Simulation summary

| Crystal | Case | Theory | Remark | Result |
|---|---|---|---|---|
| a shorted capacitor of wurtzite Al0.67Sc0.33N (0001) between Mo(110) electrodes | 8 cation planes thick, ordered alloy with zigzag chains of the rarer cation, bcc Mo strained to fit the film, single domain, with Ga in place of all the outermost cations at its top interface, at the bottom electrode | r²SCAN+rVV10 | this method missed its lab check; an interface reacted; includes any change in the interface's bonding | change in electron barrier height on polarisation reversal (pointing away from the electrode minus towards it) -0.55 eV; effective screening length of the electrodes -0.021 Å |
| a shorted capacitor of wurtzite Al0.67Sc0.33N (0001) between Pt(111) electrodes | 8 cation planes thick, ordered alloy with zigzag chains of the rarer cation, fcc Pt strained to fit the film, single domain, with In in place of all the outermost cations at its top interface, at the top electrode | PBEsol on r²SCAN+rVV10 geometries | the same calculation in r2SCAN+rVV10 missed its lab check; a band edge is near the Fermi level in r2SCAN+rVV10, so carriers may spill into the film; an interface reacted; includes any change in the interface's bonding | change in electron barrier height on polarisation reversal (pointing away from the electrode minus towards it) -0.79 eV |
| short-circuited TiN(111)/Hf0.5Zr0.5O2(001)/TiN(111) capacitor with a polar Pca2_1 film and Ti-terminated electrodes | 8 cation planes thick, ordered alloy, rock-salt TiN strained to fit the film, single domain, polarization counted from cubic fluorite, with Al in place of all the outermost cations and 1/2 O removed for each outermost cation at its top interface, at the top electrode | TASK on r²SCAN+rVV10 geometries | the same calculation in r2SCAN+rVV10 missed its lab check; an interface reacted; includes any change in the interface's bonding | change in electron barrier height on polarisation reversal (pointing away from the electrode minus towards it) 1.07 eV |
| a shorted capacitor of tetragonal (P4mm) PbZr0.5Ti0.5O3 (001) between Co-ended CoAl(001) electrodes | 16 cation planes thick, ending in (Zr,Ti)O2 below and PbO above, ordered alloy, CsCl-type CoAl strained to fit the film, abrupt single-domain model, at the bottom electrode | spin-polarized r²SCAN+rVV10 on geometries relaxed without spin | the same calculation in r2SCAN+rVV10 missed its lab check; sensitive to spin; a band edge is near the Fermi level in r2SCAN+rVV10, so carriers may spill into the film; includes any change in the interface's bonding | change in electron barrier height on polarisation reversal (pointing away from the electrode minus towards it) 0.97 eV |
| wurtzite Al0.67Sc0.33N(0001) film sandwiched between Ti-terminated TiN(111) electrodes under short-circuit conditions | 8 cation planes thick, ordered alloy with zigzag chains of the rarer cation, rock-salt TiN strained to fit the film, single domain, with In in place of all the outermost cations at its top interface, at the top electrode | PBEsol with a finer k-mesh on r²SCAN+rVV10 geometries | the same calculation in r2SCAN+rVV10 missed its lab check; the electrode is strained by up to 5.6%; an interface reacted; includes any change in the interface's bonding | change in electron barrier height on polarisation reversal (pointing away from the electrode minus towards it) 0.74 eV |
| a shorted capacitor of wurtzite Zn0.67Mg0.33O (0001) between Ni-ended NiAl(001) electrodes | 8 cation planes thick, ordered alloy with zigzag chains of the rarer cation, CsCl-type NiAl strained to fit the film, abrupt single-domain model | PBEsol with a finer k-mesh on r²SCAN+rVV10 geometries | the same calculation in r2SCAN+rVV10 missed its lab check; a band edge is near the Fermi level in r2SCAN+rVV10, so carriers may spill into the film; includes any change in the interface's bonding | change in electron barrier height on polarisation reversal (pointing away from the electrode minus towards it) -0.40 eV |
| MFM capacitor at V = 0 (film: Pca21 Hf0.5Zr0.5O2 (001), both electrodes: Mo (110)) | 8 cation planes thick, ordered alloy, bcc Mo strained to fit the film, single domain, polarization counted from cubic fluorite, with In in place of all the outermost cations and 1/2 O removed for each outermost cation at its top interface, at the top electrode | PBEsol with a finer k-mesh on r²SCAN+rVV10 geometries | the same calculation in r2SCAN+rVV10 missed its lab check; an interface reacted; includes any change in the interface's bonding | change in electron barrier height on polarisation reversal (pointing away from the electrode minus towards it) 0.88 eV |
| MFM capacitor at V = 0 (film: Pca21 HfO2 (001), both electrodes: Mo (110)) | 8 cation planes thick, bcc Mo strained to fit the film, abrupt single-domain model, polarization counted from cubic fluorite, with 1 O removed for each outermost cation at its top interface, at the bottom electrode | PBEsol with a finer k-mesh on r²SCAN+rVV10 geometries | the same calculation in r2SCAN+rVV10 missed its lab check; includes any change in the interface's bonding | change in electron barrier height on polarisation reversal (pointing away from the electrode minus towards it) -0.62 eV |
| wurtzite Zn0.67Mg0.33O(0001) film sandwiched between two Mo(110) electrodes under short-circuit boundary conditions | 8 cation planes, ordered, zigzag minority-cation chains, bcc Mo matched to film, single domain | r²SCAN+rVV10 | this method missed its lab check; the electrode is strained by up to 5.3%; an interface reacted; carriers spilled into the film in r2SCAN+rVV10, so barriers and fields reflect a pinned band edge, not the interface; includes any change in the interface's bonding | change in electron barrier height on polarisation reversal (pointing away from the electrode minus towards it) -0.63 eV; effective screening length of the electrodes -0.033 Å |
| a shorted capacitor of polar (Pca21) ZrO2 (111) between Ag(111) electrodes | 6 cation planes thick, fcc Ag strained to fit the film, abrupt single-domain model, polarization counted from cubic fluorite | RPBE on r²SCAN+rVV10 geometries | the same calculation in r2SCAN+rVV10 missed its lab check; the electrode is strained by up to 6.2%; includes any change in the interface's bonding | change in electron barrier height on polarisation reversal (pointing away from the electrode minus towards it) 0.45 eV |
| MFM capacitor at V = 0 (film: Pca21 Hf0.5Zr0.5O2 (001), both electrodes: W (110)) | 8 cation planes thick, ordered alloy, bcc W strained to fit the film, abrupt single-domain model, polarization counted from cubic fluorite, with Ta in place of the metal of the electrode's first plane at its top interface, at the bottom electrode | TASK on r²SCAN+rVV10 geometries | the same calculation in r2SCAN+rVV10 missed its lab check; includes any change in the interface's bonding | change in electron barrier height on polarisation reversal (pointing away from the electrode minus towards it) -0.58 eV |
| a shorted capacitor of tetragonal (P4mm) BaTiO3 (001) between Pt(001) electrodes | 25 cation planes thick, ending in BaO, fcc Pt strained to fit the film, abrupt single-domain model | LDA on r²SCAN+rVV10 geometries | the same calculation in r2SCAN+rVV10 missed its lab check; includes any change in the interface's bonding | change in electron barrier height on polarisation reversal (pointing away from the electrode minus towards it) -0.39 eV |